fragmentation of a free GaCl molecule into the Ga⁻ anion and atomic chlorine upon electron capture | B2GP-PLYP-D3(BJ)//ωB97X-D3(BJ) (remark: not checked against measurements; an atom's spin-orbit lowering may be too small) | thermodynamic threshold (T = 0 K) 4.57 eV
gas-phase dissociative electron attachment e⁻ + dmae → (CH3)2NCH2CH2 + O⁻, parent molecule: 2-dimethylaminoethoxyl radical | PBE0-D3(BJ)//ωB97X-D3(BJ) (remark: not checked against measurements) | thermodynamic threshold (T = 0 K) 2.72 eV
gas-phase ion-pair formation e⁻ + GaMe(iPr) → GaMe⁺ + iPr⁻ + e⁻ | CCSD(T)//ωB97X-D3(BJ) (remark: not checked against measurements) | thermodynamic threshold (T = 0 K) 9.15 eV
gas-phase EI fragmentation pathway FeI2(CO) + e⁻ → FeI(CO) + I⁺ + 2e⁻ | CCSD(T)//ωB97X-D3(BJ) (remark: not checked against measurements; includes a large, rough spin-orbit shift) | thermodynamic threshold (T = 0 K) 12.48 eV
gas-phase dissociative electron attachment e⁻ + MoCl5(OMe2) → MoCl4(OMe2) + Cl⁻ | r2SCAN-D4//ωB97X-D3(BJ) (remark: not checked against measurements) | thermodynamic threshold (T = 0 K) -1.51 eV
gas-phase dissociative ionization e⁻ + SnH2(PMe3) → SnH2 + PMe3⁺ + 2 e⁻ | CCSD(T)//ωB97X-D3(BJ) (remark: not checked against measurements) | thermodynamic threshold (T = 0 K) 9.00 eV
gas-phase DEA pathway from NbF5(NH3) to F plus a NbF4(NH3)⁻ ion consisting of weakly bound subunits | r2SCAN-D4//ωB97X-D3(BJ) (remark: not checked against measurements) | thermodynamic threshold (T = 0 K) 5.11 eV
gas-phase ion-pair dissociation e⁻ + CH3CF=CH2 → CH2CFCH2⁺ + H⁻ + e⁻, parent molecule: 2-fluoropropene | PBE0-D3(BJ)//ωB97X-D3(BJ) (remark: not checked against measurements) | thermodynamic threshold (T = 0 K) 11.64 eV